{"formula": "Nb_Zr point defect in suspended monolayer 1T-ZrSe₂", "xc": "HSE06", "remark": "such sites, shapes and spins missed their lab check", "Bader net charge on niobium in charge state -1 [e]": 1.57, "spin magnetic moment per supercell, charge state -2 [μ_B]": 3, "d_min(Nb–Se) in charge state -2 [angstrom]": 2.70, "Bader net charge on niobium in charge state -2 [e]": 1.44}
{"formula": "cubic carbon (C)", "sg": "Fd-3m", "case": "substitutional niobium impurity", "xc": "r2SCAN", "Bader charge of the Nb atom in charge state +1 [e]": 1.81, "Bader charge of the Nb atom in charge state 0 [e]": 1.60, "Bader charge of the Nb atom in charge state -1 [e]": 1.31}
{"formula": "orthorhombic SBT", "sg": "Cmc2₁", "case": "niobium at the bismuth position", "xc": "r2SCAN", "Bader charge of the Nb atom in charge state +2 [e]": 2.81}
{"formula": "B-tantalum(V) oxide", "sg": "C2/c", "case": "niobium at the tantalum position", "xc": "r2SCAN", "remark": "this charge state isn't settled", "Bader charge of the Nb atom in charge state +2 [e]": 2.85}